We ran vdW-DF2 on Te(SiMe3)2 adsorbed on bare Cu(111) (molecularly adsorbed at 0.67 per nm²) (remark: the same calculation in r2SCAN+rVV10 missed its lab check) and found that its adsorption energy, negative when adsorption is favourable is -0.90 eV. We ran r2SCAN + Boltzmann transport with a constant relaxation time on LuB2C2 (space group P4/mbm) (relaxed using the r2SCAN functional) (remark: this method missed its lab check on Hall coefficients for a constant mean free path) and found that its ordinary RH (B ∥ a, B → 0, 295 K) is -2.39 ×10⁻¹⁰ m³/C, its 295 K low-field ordinary Hall coefficient (B along c, electrons negative, holes positive) is -2.84 ×10⁻¹⁰ m³/C and its directionally averaged low-field Hall coefficient R0 at T = 295 K is -2.54 ×10⁻¹⁰ m³/C. We ran rev-vdW-DF2 on an ordered monolayer of the phosphonic acid C12H27O3P (R-PO(OH)2 → RPO3H* + H*, R = dodecyl, H* on a surface anion) on bare monoclinic WO3(001) substrate (3.69 molecules/nm², 2 per cell) (remark: this kind of calculation missed its lab check; such tilts were far too large; protons moved, so the layer isn't quite the equation's product) and found that its average tail tilt angle from the surface normal is 49 deg. We ran B3LYP-D4/C-PCM on the first transition state in the aqueous cleavage of the Nb-N bond of NbO(OH)2-NHNbO(OH)2 (a cluster model of the oxidised surface of a nitride of Nb) by HCl (3 further explicit waters, etchant at 1 mol/L, its parts already together, a path on which the metal first binds the new group; at this point: Nb-Cl forms) and found that its Nb–N distance to the leaving group is 2.146 Å, its abs(ν_imag) is 119 cm^-1, its niobium–chlorine separation along the forming bond is 3.283 Å and its forming bond–leaving group bond angle is 71 deg. We ran r2SCAN molecular dynamics on the recoil ejection of F from the surface of Si(100)-(2×1) surface with one OH and one H per dimer (all OH on one side of the dimer row) after substitution of F for OH at 3.4 sites/nm² (momentum imparted along the outward normal to the topmost atom, F, held to the surface by 1 F-Si bond, 1.18 nm² surface cell at 0 K) (remark: this method missed its lab check on differences between elements' cohesive energies) and found that its minimum recoil energy for ejection is 6.70 eV and its ratio of the threshold recoil energy Tth to the fixed-atom removal energy E_rem is 1.16. When polar orthorhombic ZrO2 with Ce substituting for 6.25% of the cations ((001) film, +1% biaxial strain, Zr30Ce2O64 SQS cell, homogeneous polarization switching via Pbcm with O crossing the cation planes) is calculated with r2SCAN+rVV10, the mean anion shift relative to the cation sublattice is 0.735 Å and the path-averaged Z* per anion is -2.06 e. We ran B2GP-PLYP-D3(BJ)//ωB97X-D3(BJ) on dissociative electron attachment to gas-phase SiOBr yielding SiBr⁻ + O (remark: not checked against measurements) and found that its 0 K thermochemical threshold energy is 4.32 eV. When monoclinic (P21/c) HfO2 (stress-free) is calculated with r2SCAN+rVV10, the β angle is 99.3 deg and the cell volume normalized per cation site is 34.25 Å3. When a zinc-for-silicon substitution in zinc blende SiGe (space group F-43m) (chemically ordered alloy, most stable configuration at every charge state) is calculated with HSE06 (remark: not checked against measurements), the isotropic elastic dipole in charge state -2 with the Fermi level at the VBM (positive for lattice expansion) is 2.0 eV. When the reaction Al(C2H5)F2* → AlF2* + C2H5* on Al/Co-terminated CoAl(110) is calculated with harmonic transition-state theory on optB88-vdW//rev-vdW-DF2 (remark: the same calculation in rev-vdW-DF2 missed its lab check on barriers; an earlier saddle may be higher; no saddle was found on the path), the log10(kf/s⁻¹) at 200 °C is 9.7, the log10(kf/s⁻¹) at 300 °C is 10.3, the log10(kf/s⁻¹) at 400 °C is 10.7, the log10 of the reverse rate constant in s⁻¹ at 300 °C, per site at unit coverages is 9.3 and the log₁₀ of the surface reaction probability per collision from the gas phase at 300 °C is 0.0. When an antiparallel-stacked PtS2 bilayer (interlayer sliding, AbC AcB → AbC BaC) (under -2% biaxial strain, stacking listed bottom to top, anions in uppercase) is calculated with LDA (remark: not checked against measurements), the unit-cell parameter frozen at the single-layer value for the imposed strain is 3.448 Å, the change in the electrostatic potential rise from the vacuum below to the vacuum above is -275.2 mV, the switchable 2D polarization (half the absolute change in out-of-plane dipole moment per unit area) is 1.218 pC/m, the barrier to relative in-plane translation of the layers is 27.30 meV per unit cell, the area-normalized sliding barrier is 2.651 meV Å⁻² and the ideal interlayer shear strength is 687 MPa. When PtCd (space group P4/mmm) is calculated with RPBE + Boltzmann transport (remark: the same calculation in r2SCAN missed its lab check), the electron mean free path λ along a at 295 K, from the ρλ product and the phonon-limited resistivity is 23.9 nm, the c-axis electron mean free path at 295 K, ρλ/ρph is 30.2 nm, the current-weighted electron mean free path along the a axis at 295 K is 26.6 nm and the current-weighted average electronic mean free path in the c direction at 295 K is 31.5 nm. When atomic F adsorbed on a free monolayer of MoSe2 (coverage 0.66 per nm²) is calculated with HSE06-D3//r2SCAN+rVV10 (remark: not checked against measurements), the adsorption energy, negative when adsorption is favourable is -1.34 eV and the adsorption energy with respect to 1/2 F2(g) is -0.57 eV. When the reaction Ti(CH3)2Cp2* → Ti(cyclo[CCHCHCHCH])(CH3)2(Cp)* + H* on Si-terminated C54-TiSi2(111) is calculated with harmonic transition-state theory on RPBE//rev-vdW-DF2, the log10 of the reverse rate constant in s⁻¹ at 300 °C, per site at unit coverages is -0.3 and the log₁₀ of the surface reaction probability per collision from the gas phase at 300 °C is -22.6. We ran transition-state theory on optB88-vdW//r2SCAN+rVV10 on the reaction [C6H6N]* + MoCl5 → Cl* + [C6H6N]MoCl4 at a full inhibitor layer of aniline (bound by aniline + OH* → C6H6N* + H2O; 3.9 per nm²), less one molecule per cell, on a-Ta2O5 with an OH site density of 4.7 sites/nm² (A = 1.27 nm², P = 10 Pa) (remark: not checked against measurements; an unconfirmed saddle; one patch of a glass that a learned potential made; the adsorbed precursor is ionized, so this holds only at about one per cell; the slab has a lower form; with estimated vibrations) and found that its Ea(from adsorbed state, 400 °C) in the Arrhenius rate law is 0.59 eV and its base-10 logarithm of the unimolecular rate constant from the adsorbed state in s⁻¹ at 400 °C is 7.6. We ran LAK on r2SCAN geometries on an O atom (of a hydroxyl; neighbours Ga at 1.87 Å (which has 4 O), In at 2.26 Å (6 O); H at 0.983 Å; 0.98 Å from the defect) at interstitial H (charge +1; as a hydroxyl; nearest metals Ga at 2.4 Å, Ga at 2.6 Å, In at 2.7 Å, In at 2.8 Å and Ga at 2.9 Å) in amorphous phase of InGaZnO4 (270 K/ps quench) (remark: such values missed their lab check; a learned potential made the glass; the sign means little, as η is near 1) and found that its ¹⁷O QCC (C_Q) is 5.54 MHz and its quadrupolar asymmetry parameter ηQ is 0.94.